Calculated properties

1. Zr3ON (space group C2/m), no spin: r2SCAN+rVV10 heat of formation -2.0 eV per atom
2. Bi2Sb2S3 (space group R-3m): optB86b-vdW heat of formation -0.3 eV per atom
3. Mn2Ga3 (space group P-3m1): r2SCAN meta-GGA heat of formation -0.1 eV per atom
4. Al2MoO6 (space group P42/mnm): r2SCAN meta-GGA heat of formation -2.7 eV per atom
5. As2GeSe4 (space group R-3m): HSE06+D3 heat of formation -0.1 eV per atom
6. Fe8Si (space group I4/mmm): r2SCAN meta-GGA heat of formation -0.1 eV per atom
7. NaTaN2 (space group R-3m): r2SCAN meta-GGA heat of formation -1.1 eV per atom
8. corundum-type Mg4Ta2O9 (space group P-3c1): HSE06 hybrid DFT heat of formation -2.9 eV per atom
9. tricesium monoxide (space group P63/mcm): rev-vdW-DF2 heat of formation -0.9 eV per atom
10. La2Pd15Ag2 (space group R-3m): r2SCAN meta-GGA heat of formation -0.4 eV per atom
11. CaCe2N4Th (space group I4/mmm): r2SCAN meta-GGA heat of formation -1.6 eV per atom
12. FeCo3Ge (space group P213): r2SCAN meta-GGA heat of formation 0.1 eV per atom
13. zinc blende indium phosphide (space group F-43m): r2SCANh heat of formation -0.4 eV per atom [experimental value: formation enthalpy -88.7 kJ/mol, or -0.46 eV/atom (298 K)]
14. AsHf2O2 (space group I4/mmm): r2SCAN meta-GGA heat of formation -2.6 eV per atom
15. Mg8N6Zn (space group P63/mcm): r2SCAN meta-GGA heat of formation -0.8 eV per atom
16. YInO3 (space group P63cm): r2SCANh heat of formation -2.9 eV per atom
17. In2S6Ta3 (space group P-62m): r2SCAN meta-GGA heat of formation -1.0 eV per atom
18. Bi3S6Y (space group P21/m): r2SCAN+rVV10 heat of formation -0.9 eV per atom
19. MgO5Te2 (space group Pbcn): r2SCANh heat of formation -1.6 eV per atom
20. La4Te3 (space group I-43d): r2SCAN+rVV10 heat of formation -1.6 eV per atom
21. Si2Tc2Th (space group I4/mmm): r2SCAN meta-GGA heat of formation -0.7 eV per atom
22. alpha-bismuth selenide: r2SCAN+D4 heat of formation -0.4 eV per atom [experimental value: formation enthalpy -33.9 kcal/mol (298 K, vapour pressure)]
23. Cu2O7Sr4 (space group C2/m): r2SCAN+U heat of formation -2.1 eV per atom
24. C4MoTi3 (space group R-3m): r2SCAN meta-GGA heat of formation -0.8 eV per atom
25. GeO5Sc2 (space group Amm2): r2SCAN meta-GGA heat of formation -3.0 eV per atom
26. BaBi2Ga (space group I4/mmm): r2SCAN meta-GGA heat of formation -0.6 eV per atom
27. strontium hexafluorozirconate (space group Cmme): r2SCAN+rVV10 heat of formation -4.2 eV per atom
28. NbO4RbTl2 (space group Imm2): r2SCAN meta-GGA heat of formation -1.9 eV per atom
29. Ni2RhS4 (space group Imma): r2SCAN+rVV10 heat of formation -0.6 eV per atom
30. CuO8W2Yb (space group P2/c): r2SCAN+U heat of formation -2.3 eV per atom
31. aluminum iodate (space group P63): HSE06 hybrid DFT heat of formation -0.7 eV per atom
32. beryllium ferrite (space group Pnma): r2SCAN+U heat of formation -2.1 eV per atom